First-principles data

formula & space group & case & method & result \\
\hline
PtS2 & P-3m1 & sheet, 3 layers & PBE+D3(BJ) & calculated direct band gap 1.074 eV \\
ordered Hf0.8Ti0.2C & C2/m, monoclinic & (100) surface, 13.9 Å thin film & GGA-PBEsol & workfunction 3.79 eV \\